First-principles data

Calculations on a sheet of Pt4Tl2Bi3Br3 (on the lattice of Pt4Tl2Bi3I3) with vdW-DF-cx (remark: doubtful) yield an E_vac − E_CBM of 3.93 eV.
With PBEsol, we obtain for a free-standing 2D crystal of indium monoselenide (InSe) an E_vac − E_CBM of 4.39 eV.
With r2SCAN, we obtain for a sheet of Bi2Se3 an E_vac − E_CBM of 5.08 eV.
With PBE, we obtain for a free-standing 2D crystal of In5GaSe6 (strained +1.2% along both in-plane axes) an E_vac − E_CBM of 4.63 eV.
Calculations on a free-standing 2D crystal of WSSe with PBEsol (remark: doubtful) yield an E_vac − E_CBM of 3.97 eV.
With LDA, we obtain for a free-standing 2D crystal of molybdenum diselenide (MoSe2) (-2.4% in-plane uniaxial strain perpendicular to the shortest lattice vector) an E_vac − E_CBM of 3.76 eV.
With r2SCAN, we obtain for a sheet of In3Se2S an E_vac − E_CBM of 4.45 eV.
Calculations on a free-standing 2D crystal of SnSiS2Se2 (strained +1.5% along both in-plane axes) with r2SCAN (remark: doubtful) yield an E_vac − E_CBM of 5.86 eV.
Calculations on a free-standing 2D crystal of SnSb2Te4 with r2SCAN yield an E_vac − E_CBM of 4.21 eV.
With r2SCAN, we obtain for a free-standing 2D crystal of germanium selenide (GeSe) (-1% in-plane uniaxial strain perpendicular to the shortest lattice vector) an E_vac − E_CBM of 3.29 eV.
With PBEsol, we obtain for a sheet of BiSb3Se3Te3 (-1.2% biaxial strain in its plane) (remark: doubtful) an E_vac − E_CBM of 4.19 eV.
With r²SCAN+rVV10, we obtain for a free-standing 2D crystal of ZrTiSnS6 an E_vac − E_CBM of 5.70 eV.
With WC, we obtain for a free-standing 2D crystal of HfZrS2Se2 (strained +1% along both in-plane axes) an E_vac − E_CBM of 5.44 eV.
With TPSS, we obtain for a free-standing 2D crystal of As4Se4BrClI2 (uniaxial ε = +0.75% along the shortest lattice translation) (remark: doubtful: the k-points may have missed a band edge, or a crossing of bands) an E_vac − E_CBM of 4.04 eV.
With PBE+D4+SOC, we obtain for a sheet of MgCdCl4 an E_vac − E_CBM of 3.49 eV.
With optB88-vdW, we obtain for a sheet of PbCl2 (on the lattice of PbBr2) an E_vac − E_CBM of 4.62 eV.
With LDA, we obtain for a free-standing 2D crystal of InGaTe2 (remark: doubtful) an E_vac − E_CBM of 4.12 eV.
With PBEsol, we obtain for a free-standing 2D crystal of Sc2Se2Te an E_vac − E_CBM of 4.69 eV.
Calculations on a free-standing 2D crystal of InGaS2 (+1.5% in-plane uniaxial strain perpendicular to the shortest lattice vector) with PBEsol (remark: doubtful) yield an E_vac − E_CBM of 4.33 eV.
Calculations on a sheet of GeSb2Te4 (on the lattice of SnSb2Te4) with PBEsol yield an E_vac − E_CBM of 4.36 eV.
Calculations on a free-standing 2D crystal of zirconium diselenide (ZrSe2) with PBEsol yield an E_vac − E_CBM of 5.20 eV.
With WC, we obtain for a free-standing 2D crystal of GeSSe (remark: doubtful) an E_vac − E_CBM of 5.68 eV.
With WC, we obtain for a free-standing 2D crystal of germanium telluride (GeTe) an E_vac − E_CBM of 3.48 eV.
With HSE06, we obtain for a free-standing 2D crystal of Ge2AsP (remark: doubtful) an E_vac − E_CBM of 3.58 eV.
With LDA, we obtain for a free-standing 2D crystal of BiSbSeTe2 an E_vac − E_CBM of 4.60 eV.
Calculations on a free-standing 2D crystal of tungsten disulfide (WS2) with PBEsol yield an E_vac − E_CBM of 3.80 eV.
Calculations on a free-standing 2D crystal of cadmium chloride (CdCl2) (strained -1% along both in-plane axes) with PW91 yield an E_vac − E_CBM of 4.16 eV.
Calculations on a free-standing 2D crystal of InGa5Te6 (strained +2.4% along both in-plane axes) with PBEsol+D3(BJ) yield an E_vac − E_CBM of 3.91 eV.
With r2SCAN, we obtain for a free-standing 2D crystal of BiSbSe3 (strained +1% along both in-plane axes) (remark: doubtful) an E_vac − E_CBM of 5.09 eV.
With HSE06, we obtain for a free-standing 2D crystal of Ge2PBr (strained +1.2% along both in-plane axes) an E_vac − E_CBM of 4.27 eV.
With HSE06@PBE, we obtain for a free-standing 2D crystal of tin monosulfide (SnS) (strained +3% along both in-plane axes) an E_vac − E_CBM of 3.04 eV.
With PBE, we obtain for a free-standing 2D crystal of HgSnCl4 an E_vac − E_CBM of 4.90 eV.